Formula & Space group & System & Method & Remark & Result \\
\hline
ordered Ge$_{0.25}$Si$_{0.75}$ & No. 115 & magnesium replacing germanium (Mg$_{\mathrm{Ge}}$), an ordered alloy, with the pure elements as reservoirs & HSE06 & not checked against measurements & defect formation energy E^f for a mid-gap Fermi level 2.77 eV; equilibrium charge state for a mid-gap Fermi level -1 e; formation energy at the VBM for charge state 0 2.82 eV; formation energy at the VBM for charge state -1 3.23 eV; formation energy at the VBM for charge state -2 3.91 eV \\
2H-tungsten(IV) selenide & - & nitrogen replacing selenium (N$_{\mathrm{Se}}$), with the pure elements as reservoirs & rev-vdW-DF2 with HSE06 band edges & not checked against measurements & defect formation energy E^f for a mid-gap Fermi level 0.88 eV; equilibrium charge state for a mid-gap Fermi level -1 e \\
tetragonal zirconium(IV) oxide & - & bismuth replacing zirconium (Bi$_{\mathrm{Zr}}$), with the pure elements as reservoirs & r2SCAN with HSE06 band edges & not checked against measurements & defect formation energy E^f for a mid-gap Fermi level 8.07 eV; equilibrium charge state for a mid-gap Fermi level -1 e \\
IGZO (ZnInGaO$_{4}$) & No. 160 & cadmium replacing gallium (Cd$_{\mathrm{Ga}}$), with the pure elements as reservoirs & r2SCAN with HSE06 band edges & not converged with the cell's size; not checked against measurements & defect formation energy E^f for a mid-gap Fermi level 3.71 eV; equilibrium charge state for a mid-gap Fermi level -1 e \\
zinc-blende InP & F-43m & Si on P's site, with the pure elements as reservoirs & rev-vdW-DF2 with HSE06 band edges & not checked against measurements & defect formation energy E^f for a mid-gap Fermi level 1.55 eV; equilibrium charge state for a mid-gap Fermi level -1 e \\
rutile tin(IV) oxide & - & vanadium replacing tin, with the pure elements as reservoirs & rev-vdW-DF2 with HSE06 band edges & not checked against measurements & defect formation energy E^f for a mid-gap Fermi level -2.48 eV; equilibrium charge state for a mid-gap Fermi level 1 e \\
cubic zinc telluride & - & carbon replacing zinc (C$_{\mathrm{Zn}}$), with the pure elements as reservoirs & rev-vdW-DF2 with HSE06 band edges & not checked against measurements & defect formation energy E^f for a mid-gap Fermi level 5.26 eV; equilibrium charge state for a mid-gap Fermi level 0.00 e \\
hexagonal lanthanum sesquioxide & - & hafnium replacing lanthanum (Hf$_{\mathrm{La}}$), with the pure elements as reservoirs & r2SCAN with HSE06 band edges & not checked against measurements & defect formation energy E^f for a mid-gap Fermi level -0.21 eV; equilibrium charge state for a mid-gap Fermi level 1 e \\
zircon (ZrSiO$_{4}$) & - & interstitial hydrogen (H$_{\mathrm{i}}$), with the pure elements as reservoirs & HSE06 & a lower state may be missing; not checked against measurements & defect formation energy E^f for a mid-gap Fermi level 0.51 eV; equilibrium charge state for a mid-gap Fermi level 1 e; formation energy at the VBM for charge state +1 -2.72 eV; formation energy at the VBM for charge state -1 6.71 eV \\
cubic diamond (carbon) & - & interstitial arsenic (As$_{\mathrm{i}}$), with the pure elements as reservoirs & rev-vdW-DF2 with HSE06 band edges & a lower state may be missing; not converged with the cell's size; not checked against measurements & defect formation energy E^f for a mid-gap Fermi level 21.26 eV; equilibrium charge state for a mid-gap Fermi level 1 e \\
alpha-molybdenum(IV) telluride & - & ruthenium replacing molybdenum (Ru$_{\mathrm{Mo}}$), with the pure elements as reservoirs & r2SCAN+rVV10 with HSE06 band edges & not checked against measurements & defect formation energy E^f for a mid-gap Fermi level 1.13 eV; equilibrium charge state for a mid-gap Fermi level 1 e \\
tetragonal lead(II) titanate & - & interstitial fluorine (F$_{\mathrm{i}}$), with the pure elements as reservoirs & r2SCAN with HSE06 band edges & a lower state may be missing; not checked against measurements & defect formation energy E^f for a mid-gap Fermi level -1.11 eV; equilibrium charge state for a mid-gap Fermi level -1 e \\
h-boron nitride & No. 194 & germanium replacing boron (Ge$_{\mathrm{B}}$), with the pure elements as reservoirs & r2SCAN+rVV10 with HSE06 band edges & not converged with the cell's size; not checked against measurements & defect formation energy E^f for a mid-gap Fermi level 5.69 eV; equilibrium charge state for a mid-gap Fermi level 0.00 e \\
diamond-cubic germanium & - & interstitial oxygen (O$_{\mathrm{i}}$), with the pure elements as reservoirs & HSE06 & an unsure finite-size correction; a lower state may be missing; not checked against measurements & defect formation energy E^f for a mid-gap Fermi level -1.08 eV; equilibrium charge state for a mid-gap Fermi level 0.00 e; formation energy at the VBM for charge state 0 -1.08 eV \\
WO3 & P21/c & Ge on W's site, with the pure elements as reservoirs & HSE06 & a hybrid suits this metal reservoir poorly; not checked against measurements & defect formation energy E^f for a mid-gap Fermi level 5.74 eV; equilibrium charge state for a mid-gap Fermi level -2 e; formation energy at the VBM for charge state +3 1.96 eV; formation energy at the VBM for charge state +2 3.13 eV; formation energy at the VBM for charge state -2 8.85 eV \\
orthorhombic lead(II) zirconate & - & strontium replacing lead (Sr$_{\mathrm{Pb}}$), on the 4h site with 8 O neighbours at a mean 2.73 Å, with the pure elements as reservoirs & r2SCAN with HSE06 band edges & not checked against measurements & defect formation energy E^f for a mid-gap Fermi level -4.36 eV; equilibrium charge state for a mid-gap Fermi level 0.00 e \\
cubic boron monophosphide & - & aluminum replacing boron (Al$_{\mathrm{B}}$), with the pure elements as reservoirs & HSE06 & not checked against measurements & defect formation energy E^f for a mid-gap Fermi level 1.99 eV; equilibrium charge state for a mid-gap Fermi level 0.00 e; formation energy at the VBM for charge state 0 1.99 eV \\
2H-MoS2 & P63/mmc & Be on Mo's site, with the pure elements as reservoirs & r2SCAN+rVV10 with HSE06 band edges & not checked against measurements & defect formation energy E^f for a mid-gap Fermi level 4.46 eV; equilibrium charge state for a mid-gap Fermi level -1 e \\
4H-carborundum & No. 186 & hafnium replacing silicon (Hf$_{\mathrm{Si}}$), on the 2a site with 4 C neighbours at a mean 1.88 Å, with the pure elements as reservoirs & HSE06 & a hybrid suits this metal reservoir poorly; not checked against measurements & defect formation energy E^f for a mid-gap Fermi level 1.72 eV; equilibrium charge state for a mid-gap Fermi level 0.00 e; formation energy at the VBM for charge state 0 1.72 eV \\
cubic strontium titanium trioxide & No. 221 & arsenic replacing strontium (As$_{\mathrm{Sr}}$), with the pure elements as reservoirs & rev-vdW-DF2 with HSE06 band edges & not checked against measurements & defect formation energy E^f for a mid-gap Fermi level 4.73 eV; equilibrium charge state for a mid-gap Fermi level 1 e \\
wurtzite cadmium(II) selenide & No. 186 & arsenic replacing cadmium (As$_{\mathrm{Cd}}$), with the pure elements as reservoirs & r2SCAN+rVV10 with HSE06 band edges & not checked against measurements & defect formation energy E^f for a mid-gap Fermi level 2.19 eV; equilibrium charge state for a mid-gap Fermi level 1 e \\
anatase titanium(IV) oxide & - & chlorine replacing oxygen (Cl$_{\mathrm{O}}$), with the pure elements as reservoirs & r2SCAN with HSE06 band edges & not converged with the cell's size; not checked against measurements & defect formation energy E^f for a mid-gap Fermi level 2.08 eV; equilibrium charge state for a mid-gap Fermi level 1 e \\
rhombohedral germanium(II) telluride & - & silicon replacing germanium (Si$_{\mathrm{Ge}}$), with the pure elements as reservoirs & HSE06 & not checked against measurements & defect formation energy E^f for a mid-gap Fermi level 0.58 eV; equilibrium charge state for a mid-gap Fermi level 0.00 e; formation energy at the VBM for charge state 0 0.58 eV \\
YAG (yttrium aluminium garnet) & - & molybdenum replacing yttrium (Mo$_{\mathrm{Y}}$), with the pure elements as reservoirs & rev-vdW-DF2 with HSE06 band edges & not checked against measurements & defect formation energy E^f for a mid-gap Fermi level 6.43 eV; equilibrium charge state for a mid-gap Fermi level 1 e \\
ordered In$_{0.125}$Al$_{0.875}$N & No. 8 & bismuth replacing indium (Bi$_{\mathrm{In}}$), an ordered alloy, with the pure elements as reservoirs & rev-vdW-DF2 with HSE06 band edges & not checked against measurements & defect formation energy E^f for a mid-gap Fermi level 3.38 eV; equilibrium charge state for a mid-gap Fermi level 1 e \\
B-Ta2O5 & C2/c & interstitial Cr, with the pure elements as reservoirs & rev-vdW-DF2 with HSE06 band edges & a lower state may be missing; not checked against measurements & defect formation energy E^f for a mid-gap Fermi level -2.82 eV; equilibrium charge state for a mid-gap Fermi level 3 e \\
diamond cubic elemental silicon & No. 227 & substitutional strontium (Sr$_{\mathrm{Si}}$), with the pure elements as reservoirs & HSE06 & not converged with the cell's size; not checked against measurements & defect formation energy E^f for a mid-gap Fermi level 3.57 eV; equilibrium charge state for a mid-gap Fermi level 0.00 e; formation energy at the VBM for charge state +1 3.08 eV; formation energy at the VBM for charge state 0 3.57 eV \\
CuAu-ordered Ga$_{0.5}$Al$_{0.5}$As & No. 115 & selenium replacing arsenic (Se$_{\mathrm{As}}$), an ordered alloy, with the pure elements as reservoirs & HSE06 & not checked against measurements & defect formation energy E^f for a mid-gap Fermi level -0.24 eV; equilibrium charge state for a mid-gap Fermi level 1 e; formation energy at the VBM for charge state +1 -1.16 eV \\
wurtzite AlN & P63mc & Re on Al's site, with the pure elements as reservoirs & r2SCAN with HSE06 band edges & not checked against measurements & defect formation energy E^f for a mid-gap Fermi level 6.70 eV; equilibrium charge state for a mid-gap Fermi level 1 e \\
bixbyite scandium sesquioxide & - & tin replacing scandium (Sn$_{\mathrm{Sc}}$), on the 8a site with 6 O neighbours at a mean 2.12 Å, with the pure elements as reservoirs & HSE06 & a hybrid suits this metal reservoir poorly; not checked against measurements & defect formation energy E^f for a mid-gap Fermi level 5.35 eV; equilibrium charge state for a mid-gap Fermi level 1 e; formation energy at the VBM for charge state +1 2.49 eV; formation energy at the VBM for charge state -1 11.35 eV \\
c-boron monoarsenide & - & germanium replacing boron (Ge$_{\mathrm{B}}$), with the pure elements as reservoirs & HSE06 & not checked against measurements & defect formation energy E^f for a mid-gap Fermi level 2.06 eV; equilibrium charge state for a mid-gap Fermi level 1 e; formation energy at the VBM for charge state +1 1.15 eV \\
β-Ga2O3 & C2/m & interstitial Au, with the pure elements as reservoirs & r2SCAN with HSE06 band edges & a lower state may be missing; not checked against measurements & defect formation energy E^f for a mid-gap Fermi level 4.15 eV; equilibrium charge state for a mid-gap Fermi level 1 e \\